formula  space group  case  lab value  method  remark  result
Ta3TiC4  C2/m  S_C center (next to 5 Ta and 1 Ti), S doping level: 12.5%  -  WC  -  N(E) within ~0.4 eV of EF 0.284 states/eV per atom
GaAl2Sb3  Imm2  (010) surface, 19.6 Å film  -  r²SCAN  -  ionization energy 4.92 eV
orthorhombic tridymite (SiO2)  C2221  (110) surface plane, 13.2 Å thick film  SiO2 (phase not stated): electron affinity 0.9 eV  PBE+D3(BJ)  -  CBM depth below vacuum 4.93 eV
ordered CdS0.6Se0.2Te0.2(11-20)  R3m  8.5 Å thick film  -  r²SCAN  -  ionization energy 5.90 eV
SnSSe  C2/m  sheet, 3 layers  -  PBE+D3(BJ)  doubtful  me* 0.37 mₑ
NaTl(001)  Fd-3m  13.4 Å thick film  -  GGA-PBEsol  -  electron work function 3.04 eV
CdCl2  R-3m  sheet, 4L  -  r²SCAN  -  CBM depth below vacuum 4.07 eV
beta-Sn(110)  I41/amd  10.3 Å thick film  -  GGA-PBEsol  -  N(E) within ~0.2 eV of EF 0.621 states/eV per atom
rock-salt SrTe(110)  -  11.9 Å thick film  -  MACE-MPA-0 (machine-learned potential)  -  γ_surf 0.60 J/m2
Pt3Rh5  I4/mmm  -  -  GGA-PBEsol  -  density 16.25 g/cm3; average distance from each atom to its closest neighbor 2.708 Å; lattice constant a 5.418 Å; cell parameter along the c axis 7.658 Å; average distance d_avg from Rh to the 12 nearest atoms 2.709 Å; average distance d_avg from Pt to the 12 nearest atoms 2.709 Å
CoNi2Al2(010)  Imm2  7.0 Å thick film  -  GGA-PBE  -  average distance from each atom to its closest neighbor 2.418 Å; film thickness measured between the outermost atomic centers 5.486 Å; shortest interatomic distance 2.364 Å
Pb3ZrTi2O9  P4mm  F substituting for O (site 6 of 6), 1 in 18  -  HSEsol  -  theoretical largest gap near EF 2.688 eV; theoretical ε(lowest unoccupied) − ε(highest occupied) 0.000 eV